MACE-MPA-0 (machine-learned potential) run on FeCo5Li2 (No. 139) finished: lowest optical phonon at the zone centre (negative if imaginary) = 105.8 cm⁻¹
PET-OMat-S (machine-learned potential) run on Ba3Pd2Zn2 (No. 71) finished: lowest optical phonon at the zone centre (negative if imaginary) = 42.70 cm⁻¹
PBEsol run on PdAgZnAl (F-43m) finished: lowest optical phonon at the zone centre (negative if imaginary) = 118.2 cm⁻¹
MACE-MPA-0 (machine-learned potential) run on Cu3In2 (No. 164) finished: lowest optical phonon at the zone centre (negative if imaginary) = 74.47 cm⁻¹
SevenNet-0 (machine-learned potential) run on Sr5Pd (No. 123) finished: lowest optical phonon at the zone centre (negative if imaginary) = 24.04 cm⁻¹
MACE-MPA-0 (machine-learned potential) run on Ba8LaYS10 (No. 75) finished: lowest optical phonon at the zone centre (negative if imaginary) = 57.51 cm⁻¹
PBEsol run on Li2PbCrO4 (I-42m) finished: lowest optical phonon at the zone centre (negative if imaginary) = 87.10 cm⁻¹
SevenNet-0 (machine-learned potential) run on LuInPbCl6 (No. 149) finished: lowest optical phonon at the zone centre (negative if imaginary) = 16.44 cm⁻¹
rVV10 run on ordered Tl2S0.5Se0.5 (No. 12) finished: lowest optical phonon at the zone centre (negative if imaginary) = 15.82 cm⁻¹
PET-OMAD-S (machine-learned potential) run on ordered Pb2SnSe2.5Te0.5 (No. 156) finished: lowest optical phonon at the zone centre (negative if imaginary) = 25.02 cm⁻¹
PET-OMAD-S (machine-learned potential) run on PbTl2MoWO8 (No. 160) finished: lowest optical phonon at the zone centre (negative if imaginary) = -52.18 cm⁻¹
PET-MAD-S 1.6 (machine-learned potential) run on NaSnF2Br (No. 11) finished: lowest optical phonon at the zone centre (negative if imaginary) = 32.80 cm⁻¹
PBEsol run on LuIn2BiTe4 (No. 10) finished: lowest optical phonon at the zone centre (negative if imaginary) = 24.66 cm⁻¹
PET-OMat-S (machine-learned potential) run on CaCoC (No. 129) finished: lowest optical phonon at the zone centre (negative if imaginary) = 123.5 cm⁻¹
PET-OMat-S+D3(BJ) (machine-learned potential) run on Cd5Hg2S6Se (No. 160) finished: lowest optical phonon at the zone centre (negative if imaginary) = 17.45 cm⁻¹
MACE-MPA-0 (machine-learned potential) run on Ca2AlSbO6 (Fm-3m) finished: lowest optical phonon at the zone centre (negative if imaginary) = -204.7 cm⁻¹
PET-OMat-S (machine-learned potential) run on Nb3W6Mo2 (No. 12) finished: lowest optical phonon at the zone centre (negative if imaginary) = 59.73 cm⁻¹
GFN1-xTB (tight binding) run on ordered W0.25Mo0.75S1.5Se0.5 (No. 44) (remark: doubtful: it relaxed to a cell whose proportions differ from the given one's by over 8%) finished: lowest optical phonon at the zone centre (negative if imaginary) = 22.10 cm⁻¹
SevenNet-0 (machine-learned potential) run on NbRu2Fe (No. 123) finished: lowest optical phonon at the zone centre (negative if imaginary) = 60.84 cm⁻¹
PET-OMat-S (machine-learned potential) run on PtNiSi (No. 129) finished: lowest optical phonon at the zone centre (negative if imaginary) = 95.11 cm⁻¹
PBEsol run on MgMnRu4Ga2 (P4/mmm) finished: lowest optical phonon at the zone centre (negative if imaginary) = 71.81 cm⁻¹
r2SCAN run on Ni4Pd3 (I4/mmm) finished: lowest optical phonon at the zone centre (negative if imaginary) = 81.94 cm⁻¹
r²SCAN+D3(BJ) run on C4H7I2NS2 (No. 9), at a pressure of 2.5 GPa finished: lowest optical phonon at the zone centre (negative if imaginary) = 44.41 cm⁻¹
PBEsol run on Y2ScAlO6 (R-3), +1.6% uniaxial strain along [0001], other dimensions held finished: lowest optical phonon at the zone centre (negative if imaginary) = 120.6 cm⁻¹, mean electronic relative permittivity = 4.476, long-wavelength refractive index (mean over directions) = 2.116, birefringence (extraordinary less ordinary index) = -0.132